Q: What does AM05 give for Al2NP [Pmn21] (ε_biax = +1% in the (001) plane)?
A: The theoretical electronic band gap is 0.21 eV.

Task: estimate the MVS result for CdTiN2 [R-3m] (keeping the CdHfN2 lattice).
Answer: theoretical electronic band gap 1.10 eV

Q: What does HSE give for CuAt [F-43m]?
A: The theoretical electronic band gap is 1.32 eV.

Q: What does HSE give for BaInGa3 [I-4m2]?
A: The theoretical electronic band gap is 0.00 eV.

Task: estimate the MS2 result for NbIr2Cu [P4/mmm].
Answer: theoretical electronic band gap 0.00 eV

Q: What does AM05 give for SrAu2O4 [I41/a]?
A: The theoretical electronic band gap is 1.57 eV.

Task: estimate the GGA-PBEsol result for 18R-ZnS.
Answer: theoretical electronic band gap 2.11 eV
In the lab, ZnS (phase not stated) shows a band gap of 3.54 eV (bulk).

Task: estimate the HSE result for LiLuNiSn [F-43m] (ε_biax = -1% in the (001) plane).
Answer: theoretical electronic band gap 0.52 eV